Within DFT-r2SCAN, a neutral Pd vacancy in BaCa3Pd (space group I4mm) (25-atom cell, from the pure elements) is found to have a defect formation enthalpy ΔH_f of 1.61 eV.

Within r²SCAN+SOC, a neutral carbon monovacancy (next to 6 Ti) in HfTi4C2N3 (space group R3m) (relative to the pure elements, supercell of 40 atoms) (remark: doubtful: it includes the strain energy of another functional's geometry) is found to have a defect formation enthalpy ΔH_f of 1.37 eV.

A neutral selenium monovacancy in K2PbSSe (space group P-1) (relative to the pure elements, supercell of 30 atoms) was studied in DFT-PBEsol (remark: doubtful: it relaxed to a cell whose proportions differ from the given one's by over 8%), where its defect formation enthalpy ΔH_f equals 2.27 eV.

Within DFT-HSE06, a neutral copper-on-nickel antisite in TiNi4Cu (space group F-43m) (relative to the pure elements, supercell of 24 atoms) (remark: doubtful: it includes the strain energy of another functional's geometry) is found to have a defect formation enthalpy ΔH_f of 0.33 eV.